Computed values

| Formula | Symmetry | Case | Theory | Remark | Result |
|---|---|---|---|---|---|
| Pd2NiTe6 | P-31m, no. 162 | - | SOGGA | doubtful: it includes the strain energy of another functional's geometry | formation energy from the elements -0.32 eV per atom |
| CdZn5SeTe5 | P3m1, no. 156 | I incorporated on the Se sublattice, 1 out of 4 | r²SCAN | - | cell length a 4.328 Å; lattice parameter c 21.52 Å; mean dopant–neighbour distance over the 4 closest atoms 3.101 Å; change in cell volume per atom 1.528 % |
| CuAuO2 | P6_3/mmc, no. 194 | (10-10) surface plane, slab thickness = 12.9 Å | r²SCAN | - | WF 5.89 eV |
| Ti5Ni4Pd2Al | Imm2 | - | PET-OMat-S (machine-learned potential) | - | mean atomic volume 14.0 Å³ per atom |